Calculated properties

When the second transition state (TS2) in the mechanism by which H2SO4 cleaves the In–O bond of In(OH)2(H2O)-OIn(OH)2(H2O) (a cluster representing In2O3) in water (3 further explicit waters, etchant at 1 mol/L, its parts already together, a path on which the metal first binds the new group; at this point: In-O breaks) is calculated with ωB97M-V/SMD//B3LYP-D4, the bond order (Wiberg) of the In–O linkage to the departing fragment is 0.13, the partial charge on the central In from IAO population analysis is 1.58 e and the IAO charge on the leaving O is -0.90 e.